TlBiSe₂ (space group R3̄m, rhombohedral), under an applied pressure of 1.5 GPa by r2SCAN => direction-averaged hole mass m_h (harmonic mean) 0.129 m_e, melting temperature T_m 1132 K; vs measured: TlBiSe2 (R-3m) at ambient pressure: melting point 720 °C
GeSi4C5 (space group I-4m2), +2.4% biaxial strain in the (001) plane by PBE => direction-averaged hole mass m_h (harmonic mean) 0.531 m_e, strain energy 14.88 meV atom⁻¹, average in-plane stress (tensile positive) 9.032 GPa
Ba2AlTaO6 (space group P4/mmm), +3.6% shear strain between [100] and [001] by PBE (remark: doubtful) => direction-averaged hole mass m_h (harmonic mean) 1.516 m_e
TiO₂-II by PBE => direction-averaged hole mass m_h (harmonic mean) 1.523 m_e; vs measured: TiO2 (anatase, I41/amd): hole mass 0.8 m_e
Sn2SSe, sheet by PBE => direction-averaged hole mass m_h (harmonic mean) 0.327 m_e
Mg₅Zn₂O₇ (space group C2/m, monoclinic), (100)-plane biaxial strain: -1.5% by PBE (remark: doubtful) => direction-averaged hole mass m_h (harmonic mean) 1.090 m_e
Na₂CO₃ (space group P6₃/mmc, hexagonal) by r2SCAN (remark: doubtful) => direction-averaged hole mass m_h (harmonic mean) 2.108 m_e
NaLiSe (space group F4̄3m, cubic) by GLLB-SC => direction-averaged hole mass m_h (harmonic mean) 0.905 m_e
GaScO₃ (space group R32, rhombohedral) by PBE (remark: doubtful) => direction-averaged hole mass m_h (harmonic mean) 1.393 m_e
TiSi2O6 (space group C222), +1.5% biaxial strain in the (001) plane, other dimensions held by r2SCAN => direction-averaged hole mass m_h (harmonic mean) 2.222 m_e, strain energy 4.681 meV atom⁻¹, average in-plane stress (tensile positive) 3.550 GPa
LaYAl₂O₆ (space group Fm3̄m, cubic) by rSCAN => direction-averaged hole mass m_h (harmonic mean) 0.814 m_e
Tl3BiCl6 (space group Fm-3m) by LDA => direction-averaged hole mass m_h (harmonic mean) 0.100 m_e
ordered Sn₀.₁₂₅Si₀.₈₇₅C (space group P3m1, trigonal), (0001)-plane biaxial strain: -2.4% by r2SCAN+SOC => direction-averaged hole mass m_h (harmonic mean) 0.695 m_e
ScAlB2N4 (space group P3m1) by LDA => direction-averaged hole mass m_h (harmonic mean) 0.750 m_e
ZrSiC₂ (space group P6₃mc, hexagonal) by r2SCAN => direction-averaged hole mass m_h (harmonic mean) 0.306 m_e
RbMg₂AsSe (space group I4̄m2, tetragonal) by PBEsol => direction-averaged hole mass m_h (harmonic mean) 0.963 m_e
beta-Si₃N₄ (space group P6₃/m, hexagonal), under an applied pressure of 9 GPa by GFN1-xTB (tight binding) => direction-averaged hole mass m_h (harmonic mean) 1.617 m_e
Sr₂TiPbO₆ (space group Amm2, orthorhombic), under an applied pressure of 12 GPa by PBE (remark: doubtful) => direction-averaged hole mass m_h (harmonic mean) 1.025 m_e
ordered Sc₀.₆In₀.₄N (space group R3̄m, rhombohedral), (0001)-plane biaxial strain: +0.8% by PBEsol (remark: doubtful: the differences between the cells may be largely numerical noise or rounding) => direction-averaged hole mass m_h (harmonic mean) 0.401 m_e
InGaO₃ (space group R32, rhombohedral) by revPBE (remark: doubtful) => direction-averaged hole mass m_h (harmonic mean) 2.774 m_e
ordered Sn₀.₇₅Si₀.₂₅O₂ (space group Cmmm, orthorhombic), under an applied pressure of 15 GPa by AM05 => direction-averaged hole mass m_h (harmonic mean) 1.444 m_e
rocksalt PbS by GLLB-SC => direction-averaged hole mass m_h (harmonic mean) 0.170 m_e; vs measured: hole mass 0.1 m_e
rutile NiF₂, (001)-plane biaxial strain: -0.8% by PBEsol => direction-averaged hole mass m_h (harmonic mean) 5.601 m_e, maximum atom-resolved spin moment 1.560 μB, strain energy 0.762 meV atom⁻¹, average in-plane stress (tensile positive) -1.379 GPa; vs measured: unstrained NiF2 (tetragonal, P42/mnm): ordered moment 2 μB (for Ni, 23 K)
ScInO₃ (space group P6₃/mmc, hexagonal) by r2SCAN => direction-averaged hole mass m_h (harmonic mean) 1.401 m_e